Q: What does LDA on r2SCAN+rVV10 geometries give for a shorted capacitor of polar (Pca21) Hf0.5Zr0.5O2 (001) between Mo(110) electrodes (8 cation planes thick, ordered alloy, bcc Mo strained to fit the film, abrupt single-domain model, polarization counted from cubic fluorite, with W in place of all the outermost cations and 1 O added for each outermost cation at its top interface, polarized toward the top interface) (remark: not checked against measurements)?
A: The top-interface CBO shift from the stoichiometric-interface value is 0.00 eV.